We ran ωB97X-D3(BJ) on gaseous InCl3(OMe2)⁻ (doublet, anion of: trichloro(dimethyl ether)indium) and found that its shortest In-Cl distance (center to ligand) is 2.491 Å, its longest In-Cl distance (center to ligand) is 2.516 Å, its In-O distance is 2.545 Å, its smallest Cl-In-Cl angle is 116 degrees, its largest Cl-In-Cl angle is 118 degrees and its smallest Cl-In-O angle is 78 degrees.
When gaseous InCl2(OEt) (name: dichloro(ethoxo)indium) is calculated with ωB97X-D3(BJ), the shortest In-Cl distance (center to ligand) is 2.285 Å, the longest In-Cl distance (center to ligand) is 2.300 Å, the In-O distance is 1.954 Å, the Cl-In-Cl angle is 120 degrees and the Cl-In-O angle is 120 degrees.